[r²SCAN] Mg2HfNi9 in R-3m: mean atomic volume = 12.5 Å^3/atom